Computed values

La2Ni4AlP3 in P-4m2, Zn substituting for Al, 1 in 4 / r2SCAN / density of states within about 0.4 eV of the Fermi energy: 0.549 states/eV per atom
barium iridium platinum germanide (Ba$_2$IrPt$_3$Ge$_4$) in P$\bar{4}$m2, Ba$_\text{i}$[0], 30-atom simulation cell / r2SCAN+SOC / density of states within about 0.4 eV of the Fermi energy: 0.414 states/eV per atom
Ti$_3$C$_2$O in C2/m / LDA / density of states within about 0.4 eV of the Fermi energy: 0.346 states/eV per atom
Ti4NbMo3C4 in R3m, neutral Nb-on-Ti antisite (site 2 of 2), 24-atom cell / r2SCAN / density of states within about 0.4 eV of the Fermi energy: 0.711 states/eV per atom